Simulation summary

Al3PAs2 (space group P3m1, No. 156), +1.2% biaxial strain in the (0001) plane; PBEsol; strain energy Es 3.172 meV per atom; ⟨σ∥⟩ (tension positive) 1.937 GPa
GaInPSb (space group Pmm2, No. 25), +2.4% biaxial strain in the (100) plane; PBE; strain energy Es 10.72 meV per atom; ⟨σ∥⟩ (tension positive) 2.449 GPa
TaVSe5 (space group Pm), -1% biaxial strain in the (001) plane; PBE+D3(BJ); strain energy Es 0.731 meV per atom; ⟨σ∥⟩ (tension positive) -0.392 GPa
Ga5In3Se6S2 (space group P3m1, No. 156), +2% biaxial strain in the (0001) plane, other dimensions held; PET-OMAD-S+D3(BJ) (machine-learned potential); strain energy Es 6.511 meV per atom; ⟨σ∥⟩ (tension positive) 2.085 GPa
cubic MoBaO3, +2% biaxial strain in the (110) plane; MACE-MPA-0 (machine-learned potential); strain energy Es 7.480 meV per atom; ⟨σ∥⟩ (tension positive) 4.181 GPa
Tl5Te3 (space group I4/mcm, No. 140), +2% biaxial strain in the (100) plane, other dimensions held; PBEsol (remark: doubtful); strain energy Es 5.400 meV per atom
LuLaO3 (space group C2/m, No. 12), -0.75% uniaxial strain along [010]; MACE-MPA-0 (machine-learned potential); strain energy Es 0.239 meV per atom; uniaxial stress (tension positive) -0.679 GPa
B2NP (space group P3m1), +3% uniaxial strain along [0001]; PBEsol; strain energy Es 14.79 meV per atom; uniaxial stress (tension positive) 17.66 GPa
B20 CoSi (space group P213), -4.5% biaxial strain in the (001) plane; LDA; strain energy Es 68.40 meV per atom; ⟨σ∥⟩ (tension positive) -24.89 GPa
α-quartz GeO2, +1.5% biaxial strain in the (11-20) plane; PBE; strain energy Es 1.445 meV per atom; ⟨σ∥⟩ (tension positive) 1.252 GPa
Ga3AlAs4 (space group P-4m2), +2% biaxial strain in the (001) plane; PET-OMat-S (machine-learned potential); strain energy Es 5.877 meV per atom; ⟨σ∥⟩ (tension positive) 1.932 GPa
ZrPbO3 (space group Amm2, No. 38), +3% biaxial strain in the (100) plane; PBE; strain energy Es 15.47 meV per atom; ⟨σ∥⟩ (tension positive) 4.878 GPa